Computed values

gaseous TaCl3(NEtMe), name: trichloro(ethylmethylamido)tantalum | G0W0@ωB97X-D3(BJ)//ωB97X-D3(BJ) (remark: not checked against measurements) | ionization energy of occupied level 19, counted from the highest, degenerate levels grouped 22.2 eV | ionization energy of occupied level 20, counted from the highest, degenerate levels grouped 24.4 eV | ionization energy of occupied level 21, counted from the highest, degenerate levels grouped 24.8 eV | ionization energy of occupied level 22, counted from the highest, degenerate levels grouped 28.3 eV
GaAs, Ga-on-As antisite defect, total spin moment of 1 μB in the -1 charge state and 0 μB in the -2 charge state | DD-r²SCAN | ΔQ in the one-dimensional configuration coordinate diagram (-1/-2) 2.30 amu^½ Å | largest shift in atomic position between the relaxed -1 and -2 charge states 0.10 Å
clean Ge(001)-(2×1) apart from the reaction site, reaction BCl2* → BCl* + Cl* (decomposition of an adsorbed fragment; the group's Cl moves to a surface Ge atom that is three or more bonds from its site, and its B atom bonds to a surface Ge atom that is bonded to its site) at neighbouring atoms of two dimers in one row (Ge-BCl2 and Ge-Cl), 2.56 nm² supercell | HSE06-D3(BJ)//r²SCAN+rVV10 (remark: r2SCAN+rVV10 missed its lab check on barriers) | forward activation energy 1.04 eV
adsorbed In atom (In_ad) on free-standing monolayer 1T-HfSe2 | HSE (remark: such sites, shapes and spins missed their lab check) | total spin moment, charge state +1 0.0 Bohr magnetons | minimum In–Se distance for defect charge +1 3.07 Å | Δz of In above the outermost atomic plane (q = +1) 2.17 Å | Bader charge of In for the defect in charge state +1 0.76 e